| crystal | system | method | remark | result |
|---|---|---|---|---|
| gaseous InH3⁺ | doublet, in loosely held pieces, cation of: indium trihydride | ωB97X-D3(BJ) | - | shortest In–H interatomic distance 1.660 Å |
| gaseous InH(OMe)2⁺ | doublet, rearranged, cation of: hydridodimethoxoindium | ωB97X-D3(BJ) | - | shortest In–H interatomic distance 1.653 Å; shortest In–O interatomic distance 1.935 Å |
| gaseous InH2(OH2)⁻ | singlet, in loosely held pieces, anion of: aquadihydridoindium | ωB97X-D3(BJ) | - | shortest In–H interatomic distance 1.902 Å; In–O interatomic distance 3.780 Å |
| gaseous [InH3]2 | - | PBE0-D3(BJ) | - | shortest In–H bond distance between the central atom and a ligand 1.706 Å; r_max(In–H), central atom to ligand 1.943 Å; q_IAO of the central In 0.50 e; Bader partial charge on the In centre 1.11 e; d(M···M), M = central atom 2.942 Å |
| gaseous InH(NMe3)⁻ | doublet, in loosely held pieces, anion of: hydrido(trimethylamine)indium | ωB97X-D3(BJ) | the ion is at best metastable | shortest In–H interatomic distance 1.881 Å; In–N interatomic distance 4.314 Å |